1. Sc2Pt3Si2 in Pbam, no. 55: r2SCAN current spin polarization (I_maj − I_min)/(I_maj + I_min) 0.0 %, lowest plasma frequency ωp along any direction 1.15 eV, max. eigenvalue of the ωp tensor 2.40 eV, ρ × λ 51.9 10⁻¹⁶ Ω m², ρ0λ along the optimal transport axis 33.4 10⁻¹⁶ Ω m², ρλ figure of merit along the least favorable axis 118.9 10⁻¹⁶ Ω m²
2. CaPtSi in P213, no. 198: r2SCAN current spin polarization (I_maj − I_min)/(I_maj + I_min) 0.0 %, lowest plasma frequency ωp along any direction 2.85 eV, max. eigenvalue of the ωp tensor 2.85 eV, ρ × λ 37.7 10⁻¹⁶ Ω m², ρ0λ along the optimal transport axis 37.7 10⁻¹⁶ Ω m², ρλ figure of merit along the least favorable axis 37.7 10⁻¹⁶ Ω m²
3. Nb4NiSi in P4/mcc, no. 124: r2SCAN current spin polarization (I_maj − I_min)/(I_maj + I_min) 0.0 %, lowest plasma frequency ωp along any direction 2.22 eV, max. eigenvalue of the ωp tensor 3.38 eV, ρ × λ 16.5 10⁻¹⁶ Ω m², ρ0λ along the optimal transport axis 10.7 10⁻¹⁶ Ω m², ρλ figure of merit along the least favorable axis 22.5 10⁻¹⁶ Ω m²
4. La3In in P63/mmc, no. 194: PBE current spin polarization (I_maj − I_min)/(I_maj + I_min) 0.0 %